compound  case  functional  remark  result
clean TiO2-terminated tetragonal SrTiO3(001) surface after substitution of 5.0 O nm⁻² by 2 Cl each  simulation cell with a 1.21 nm² cross-section parallel to the surface  r²SCAN+rVV10  a rebuilt layer, which a real surface needn't reach  mean Bader atomic charge of added Cl coordinated to 2 Sr and 1 Ti -0.72 e; mean Cl–Ti interatomic distance for added Cl bonded to 2 Sr and 1 Ti 2.439 Å; ⟨d_Cl–Sr⟩ for added Cl with 2 Sr and 1 Ti neighbors 2.950 Å
Si(100)-(2×1):Br (one Br on each dimer atom) with 6.8 Br per nm² replaced by F  simulation cell with a 1.18 nm² cross-section parallel to the surface  r²SCAN+rVV10  -  average Bader charge on added F atoms coordinated to 1 Si -0.87 e; average F–Si distance for added F with 1 bonded Si neighbours 1.601 Å